DFT results

Compound; Space group; Case; Method; Remark; Result
CsRb5Mg5Br2Cl14; I4mm; -; r²SCAN+rVV10; -; atomic volume 26.4 A^3/atom
Cs2Ga(NH2)F4; P21; (001) surface; r²SCAN; -; surface energy 0.22 J m⁻²
YBi7W2Te2O24; P1; -; r²SCAN+U; -; "shear modulus of elasticity 60 GPa; Young's modulus E 146 GPa"
HfNb3Se2; P21/m; -; r²SCAN+rVV10; -; "shear modulus of elasticity 50 GPa; Young's modulus E 125 GPa"
Y2Se3; Pnma; start: r²SCAN; GW (G0W0 from r²SCAN); -; calculated E_gap 1.44 eV
strontium gold bismuth antimonide (SrAu2BiSb); P21/m; -; r²SCAN+rVV10; -; magnetization M 0.00 Bohr magnetons per atom
PbCeGe2O8; I-4; -; r²SCAN; -; ΔH_f -2.02 eV per atom
Hf10SnO21; P-1; -; GGA-PBEsol; -; atomic volume 11.8 A^3/atom
CuSbTe; Pnma; (011) surface; r²SCAN; -; work function φ 4.85 eV
indium gallium nitride (In3GaN4); I-42m; -; HSE06+D3; -; ΔH_f -0.14 eV per atom
N2S3O2; C2/c; -; HSE; -; calculated direct gap E_g^dir 2.30 eV
RbAc6P5Te2; R-3m; -; HSE; -; calculated E_gap 0.63 eV
CsPd14AgBS2; P3; -; r²SCAN; -; magnetization M 0.00 Bohr magnetons per atom
iron rhodium oxide (FeRh2O4); I41/amd; -; r²SCAN+U; -; ΔH_f -1.15 eV per atom
chalcopyrite InAlAs2; I-42d; -; HSE; -; "calculated direct gap E_g^dir 1.57 eV; calculated electronic band gap E_g with SOC included 1.47 eV"
LiInHfS4; P4122; (110) surface; r²SCAN+rVV10; -; surface energy 0.60 J m⁻²
Lu(NH2)3; R-3c; (01-18) surface; r²SCAN; -; "ionization potential (semilocal DFT) 5.39 eV; E_vac − E_CBM (semilocal DFT) 1.62 eV"
MnGeO3(SO4); P-3; -; r²SCAN+rVV10; -; "maximum local moment m_max 2.50 Bohr magnetons; saturation magnetisation μ_0M_s 0.00 T; energy by which FM order is favored over the best competing order -3 meV per magnetic atom"
SnGe3O8; P-421m; -; an optimally tuned hybrid (PBE-based); -; "optimally tuned short-range exact-exchange fraction 26.4 %; ⟨r²⟩ − ⟨r⟩² of the Wannier function used for tuning 0.79 Å²"
SrBe4O5; C2; -; r²SCAN; -; atomic volume 9.6 A^3/atom
CsTiNbVW8Si22N44; Pm; -; r²SCAN; -; ΔH_f -1.14 eV per atom
thortveitite-type cadmium pyrovanadate; -; -; r²SCAN; -; "theoretical density 4.71 g cm⁻³; E_hull (compound itself excluded from the hull) -41 meV per atom; cohesive energy 5.00 eV per atom"
cerium yttrium aluminum oxide (CeYAl2O6); R32; -; r²SCAN+U; the magnetic order is undecided; magnetization M 0.10 Bohr magnetons per atom
strontium copper silicide (SrCuSi); P21/c; -; r²SCAN; -; "theoretical density 4.40 g cm⁻³; E_hull (compound itself excluded from the hull) 58 meV per atom; cohesive energy 3.81 eV per atom; total density of states (TDOS) at E_F 0.44 per eV per atom"